{"formula": "Zr3NbAl2C2", "sg": "P3m1", "xc": "r²SCAN", "ratio of absorption cross-section to particle volume for a small sphere suspended in water at wavelengths of 400 to 700 nm [μm²/μm³]": 14, "ratio of absorption cross-section to particle volume for a small sphere suspended in water at wavelengths of 700 to 1350 nm [μm²/μm³]": 6.0}
{"formula": "Hf4SiAs", "sg": "P4/mcc", "xc": "r²SCAN", "ratio of absorption cross-section to particle volume for a small sphere suspended in water at wavelengths of 400 to 700 nm [μm²/μm³]": 13, "ratio of absorption cross-section to particle volume for a small sphere suspended in water at wavelengths of 700 to 1350 nm [μm²/μm³]": 4.8}
{"formula": "Mg2ZrIr", "sg": "F-43m", "xc": "r²SCAN", "ratio of absorption cross-section to particle volume for a small sphere suspended in water at wavelengths of 400 to 700 nm [μm²/μm³]": 9.6, "ratio of absorption cross-section to particle volume for a small sphere suspended in water at wavelengths of 700 to 1350 nm [μm²/μm³]": 4.5}
{"formula": "MgHfPd6", "sg": "P4/mmm", "xc": "r²SCAN", "ratio of absorption cross-section to particle volume for a small sphere suspended in water at wavelengths of 400 to 700 nm [μm²/μm³]": 9.9, "ratio of absorption cross-section to particle volume for a small sphere suspended in water at wavelengths of 700 to 1350 nm [μm²/μm³]": 6.4}
{"formula": "Ti3ZnGa2", "sg": "P4/mmm", "xc": "r²SCAN", "ratio of absorption cross-section to particle volume for a small sphere suspended in water at wavelengths of 400 to 700 nm [μm²/μm³]": 15, "ratio of absorption cross-section to particle volume for a small sphere suspended in water at wavelengths of 700 to 1350 nm [μm²/μm³]": 5.9}
{"formula": "HfTi3Sb2", "sg": "I4mm", "xc": "r²SCAN", "ratio of absorption cross-section to particle volume for a small sphere suspended in water at wavelengths of 400 to 700 nm [μm²/μm³]": 18, "ratio of absorption cross-section to particle volume for a small sphere suspended in water at wavelengths of 700 to 1350 nm [μm²/μm³]": 5.6}
{"formula": "MgIr6Si4", "sg": "P-6m2", "xc": "r²SCAN", "ratio of absorption cross-section to particle volume for a small sphere suspended in water at wavelengths of 400 to 700 nm [μm²/μm³]": 14, "ratio of absorption cross-section to particle volume for a small sphere suspended in water at wavelengths of 700 to 1350 nm [μm²/μm³]": 4.7}
{"formula": "CaSn2Ge", "sg": "P4/mmm", "xc": "r²SCAN", "ratio of absorption cross-section to particle volume for a small sphere suspended in water at wavelengths of 400 to 700 nm [μm²/μm³]": 8.4, "ratio of absorption cross-section to particle volume for a small sphere suspended in water at wavelengths of 700 to 1350 nm [μm²/μm³]": 1.7}